DFT results

Compound & Space group & Functional & Result \\
\hline
H6LaNaOs & P3m1 & r²SCAN with spin-orbit coupling & spin splitting at the conduction edge in r2SCAN 11 meV; spin splitting at the valence edge in r2SCAN 1 meV; valley splitting of the valence edge in r2SCAN 1 meV \\
ferroelectric orthorhombic hafnium(IV) oxide & - & r²SCAN with spin-orbit coupling & spin splitting at the conduction edge in r2SCAN 89 meV; share of the valence edge's spins on one axis in r2SCAN 93 %; spin splitting at the valence edge in r2SCAN 1 meV; Rashba coefficient of the valence edge in r2SCAN 0.08 eV Å; valley splitting of the valence edge in r2SCAN 0.000 meV \\